When the (11-20) surface of MgCdZn3S5 in R3m (7.8 Å film) is calculated with revPBE+D3(BJ) (remark: doubtful: it includes the strain energy of another functional's geometry), the surface energy is 0.80 J m⁻².